Calculations on MoCl4 on Zn-precovered Mo(110) (14.3 Zn/nm²) (1.12 nm² cell) with rev-vdW-DF2 yield a net adsorbate charge (Bader partitioning of the electron density) of -1.20 e, a change in surface work function after adsorption of 0.42 eV and a harmonic ν_max of the adsorbate of 275 1/cm.
Calculations on atomic N adsorbed on amorphous Si3N4 with 4.3 NH2 and 4.3 NH per nm² (coverage 0.86 per nm²) with r²SCAN+rVV10 (remark: one small patch, and a learned potential made the glass; the surface is metastable, as it has a lower form; a bond of the surface opens) yield a Bader net charge on the adsorbed molecule or its fragments of -0.95 e, a ΔE_vac on adsorption of 0.25 eV and a modulus of the adsorbate's Hirshfeld-projected spin magnetic moment of 0.54 μB.
With rev-vdW-DF2, we obtain for ring-closed C(CH(CH)(CH2))CCHC(CH3)(O)CCH adsorbed on ruthenium (10-15) a net adsorbate charge (Bader partitioning of the electron density) of -1.75 e, an adsorption-induced work function change at a coverage of one adsorbate per 1.69 nm² of -0.43 eV and a harmonic ν_max of the adsorbate of 3016 1/cm.
With rev-vdW-DF2, we obtain for chain-C6 adsorbed on Al-terminated RuAl(100) (chain-C6: a chain of bare carbon atoms) a net adsorbate charge (Bader partitioning of the electron density) of -2.43 e, an adsorption-induced work function change at a coverage of one adsorbate per 1.07 nm² of 0.88 eV and a harmonic ν_max of the adsorbate of 1955 1/cm.
Calculations on the NH3/monoclinic ZrO2(001) adsorption system, bare surface (coverage 0.93 per nm², intact) with r²SCAN+rVV10 (remark: the surface is metastable, as it has a lower form) yield a Bader net charge on the adsorbed molecule or its fragments of 0.07 e and a ΔE_vac on adsorption of -0.70 eV.
Calculations on Co(CH3C(O)CHC(CH2)O)(acac) adsorbed on Co/Si-terminated CoSi(100) (acac: acetylacetonate) with rev-vdW-DF2 yield a net adsorbate charge (Bader partitioning of the electron density) of -1.36 e, an adsorption-induced work function change at a coverage of one adsorbate per 1.56 nm² of -0.78 eV and a harmonic ν_max of the adsorbate of 3104 1/cm.
With rev-vdW-DF2, we obtain for SiHBr* on Si-terminated Mo3Si(110) (remark: some starts fell apart, so it may be short-lived) a net adsorbate charge (Bader partitioning of the electron density) of -0.25 e, an adsorption-induced work function change at a coverage of one adsorbate per 1.35 nm² of 0.11 eV and a harmonic ν_max of the adsorbate of 1512 1/cm.
Calculations on SiMe3(NMe2) adsorbed on 4H-SiC(0001), with one H on each top Si atom (coverage 1.02 per nm², intact) with r²SCAN+rVV10 yield a Bader net charge on the adsorbed molecule or its fragments of -0.01 e and a ΔE_vac on adsorption of -0.15 eV.